First-principles data

Within PET-MAD-S 1.6 (machine-learned potential), ScAl5N6 (space group P3m1) (remark: without LO-TO splitting) is found to have a highest phonon wavenumber at q = 0 (without LO–TO splitting) of 844 1/cm.
Ba2ScBiO6 (space group R-3) was studied in MACE-MPA-0+D3(BJ) (machine-learned potential) (remark: without LO-TO splitting), where its highest phonon wavenumber at q = 0 (without LO–TO splitting) equals 702 1/cm.